Simulation summary

With PBEsol+DMFT, we obtain for V4Fe5CoAl2 (I4/mmm) a largest long-lived d-shell local moment in the paramagnetic state of 0.923 Bohr magnetons and a largest instantaneous d-shell magnetic moment of 1.839 Bohr magnetons.
Calculations on Rb2PdCl3Br (Amm2) with LDA yield a theoretical Eg of 1.4 eV.
With r2SCAN, we obtain for Ba2GaSi3 (Pmm2) an E_form of -0.5 eV per atom.
With HSE06, we obtain for K2CdO2 (I4/mmm) a theoretical Eg of 3.0 eV.
With PET-OMat-S (machine-learned potential), we obtain for In7P5As2 (R3m) a Hill shear modulus of 29.34 GPa, a Young's modulus (Voigt–Reuss–Hill average) of 74.69 GPa, a c11 of 100.2 GPa, a c12 of 35.37 GPa, a c13 of 28.67 GPa and a c33 of 107.7 GPa.
Calculations on PdSi2 (Fm-3m) with vdW-DF-C09 yield a lowest q = 0 optical phonon frequency ν_opt (minus sign if imaginary) of 245.0 cm-1.
Calculations on Mg2AuRh (Fm-3m) with r2SCAN+SOC yield a theoretical Eg of 0.0 eV.
Calculations on Zr2AgAl (P4/mmm) (+0.5% uniaxial strain along [110]) with HSE06 (remark: without LO-TO splitting) yield a maximum zone-center phonon frequency (no LO-TO splitting) of 298 cm-1.
Calculations on Rb2AuH5 (I4mm) with PET-MAD-S 1.6+D3(BJ) (machine-learned potential) (remark: without LO-TO splitting) yield a maximum zone-center phonon frequency (no LO-TO splitting) of 2114 cm-1.
Calculations on BaSrAg4Ge2Si2 (Amm2) (+4.5% biaxial strain in the (001) plane) with SevenNet-l3i5 (machine-learned potential) yield a lowest q = 0 optical phonon frequency ν_opt (minus sign if imaginary) of 37.02 cm-1.
With MACE-MPA-0+D3(BJ) (machine-learned potential), we obtain for Ge3Ga3Sb3SeS2 (P31m) (-1% uniaxial strain along [11-20]) a total energy per atom referenced to zero strain of 0.293 meV atom⁻¹ and an applied uniaxial stress (σ > 0 for tension) of -0.354 GPa.
With PBEsol, we obtain for ScAu4 (I4/m) a near-Fermi-level density of states (DOS, window half-width ≈ 0.4 eV) of 0.263 states/eV per atom and a frequency of the highest optical mode at Γ in the computed cell of 231.2 cm-1.
Calculations on orthorhombic Sb2Se3 (Pnma) (-2% uniaxial strain along [001]) with rVV10 yield a theoretical Eg of 0.7 eV. In the lab, unstrained Sb2Se3 (orthorhombic, Pnma) shows a band gap of 1.2 eV (0 K, approximate).
With HSE06, we obtain for CaMg3Rh4N4 (I4/mmm) a bulk modulus B of 137 GPa.
With PET-MAD-S 1.6 (machine-learned potential), we obtain for La2Sc2Ge2N (I4/mmm) a bulk modulus B of 63 GPa.
With r2SCANh+SOC, we obtain for SrPtTeO6 (P312) (-4.5% biaxial strain in the (0001) plane) a theoretical Eg of 4.1 eV.
With PET-OMat-S (machine-learned potential), we obtain for ZrMoRu (I4mm) a mean atomic volume of 17 Å3/atom.
With r2SCAN+D3(BJ), we obtain for Na2CsNbO4 (I-42m) (-3% biaxial strain in the (001) plane) a total energy per atom referenced to zero strain of 10.11 meV atom⁻¹ and an average in-plane stress (tensile positive) of -3.089 GPa.
With r2SCAN, we obtain for RbRaF6 (Pm-3) (+2% uniaxial strain along [001]) (remark: without LO-TO splitting) a maximum zone-center phonon frequency (no LO-TO splitting) of 322 cm-1.
Calculations on orthorhombic perovskite YInO3 with r2SCAN+D3(BJ) yield a lowest q = 0 optical phonon frequency ν_opt (minus sign if imaginary) of 40.80 cm-1, an average high-frequency dielectric constant of 4.214 and a long-wavelength index of refraction (isotropic average) of 2.053.
With HSE06, we obtain for SnGe3Si6 (R3m) an E_form of 0.1 eV per atom.
With r2SCAN, we obtain for V2Al3 (C2/m) a lattice constant a of 9.144 Å, a length of lattice vector b of 3.382 Å, a lattice parameter c of 6.420 Å, a theoretical density of 4.235 g/cm^3, a ⟨dNN⟩ of 2.601 Å and a β (conventional cell) of 133.8 deg.
With HSE06+D3, we obtain for Tl4H4TeSe3 (P1) (remark: doubtful: the cell may not be fully relaxed) a frequency of the highest optical mode at Γ in the computed cell of 4294 cm-1.
Calculations on Zr4RuCu (Cmmm) (+1% biaxial strain in the (100) plane) with HISS yield a near-Fermi-level density of states (DOS, window half-width ≈ 0.2 eV) of 0.499 states/eV per atom, a total energy per atom referenced to zero strain of 2.703 meV atom⁻¹ and an average in-plane stress (tensile positive) of 2.201 GPa.